DFT results

When WVS4 (space group #187) is calculated with GGA-PBE, the near-Fermi-level density of states (DOS, window half-width ≈ 0.2 eV) is 0.273 states/eV per atom, the spin polarization around the Fermi energy is -40.40 % and the largest local spin magnetic moment μ<sub>spin</sub> is 0.938 μ_B.
We ran AM05 on orthorhombic MnVP<sub>2</sub> (space group Pmn2<sub>1</sub>, no. 31) (-1% [100] uniaxial strain) and found that its near-Fermi-level density of states (DOS, window half-width ≈ 0.2 eV) is 0.772 states/eV per atom, its strain energy per atom is 0.878 meV/atom and its axial stress under uniaxial loading (tensile positive) is -2.063 GPa.
We ran GGA-PBEsol on bismoclite (bismuth chloride oxide) and found that its theoretical E<sub>g</sub> is 2.52 eV. Experimentally, BiOCl (P4/nmm) has a band gap of 3.19 eV.
We ran GFN1-xTB (tight binding) on rhombohedral Ga<sub>5</sub>AlN<sub>6</sub> (space group R3, no. 146) (-1.6% [0001] uniaxial strain) and found that its strain energy per atom is 1.851 meV/atom and its axial stress under uniaxial loading (tensile positive) is -2.901 GPa.
When orthorhombic PAsO<sub>4</sub> (space group Pnma, no. 62) (-2.4% (001) biaxial strain, out-of-plane dimension fixed) is calculated with PBE+D3(BJ), the direction-averaged hole mass m<sub>h</sub> (harmonic mean) is 2.981 mₑ, the strain energy per atom is 6.809 meV/atom and the mean biaxial stress (tension positive) is -3.739 GPa.
We ran LDA on tetragonal SrCoSO<sub>2</sub> (space group P4/mmm, no. 123) and found that its near-Fermi-level density of states (DOS, window half-width ≈ 0.2 eV) is 0.771 states/eV per atom, its spin polarization around the Fermi energy is -66.03 % and its largest local spin magnetic moment μ<sub>spin</sub> is 1.601 μ_B.
When HfZr2N3 (space group Cm) (+1.2% uniaxial strain along [001]) is calculated with r²SCAN, the average volume per atom is 12.0 Å^3/atom.
We ran AM05 on cubic TaAg<sub>3</sub> (space group Pm-3m, no. 221) (-3% [111] uniaxial strain) and found that its near-Fermi-level density of states (DOS, window half-width ≈ 0.2 eV) is 1.788 states/eV per atom and its axial stress under uniaxial loading (tensile positive) is -4.812 GPa.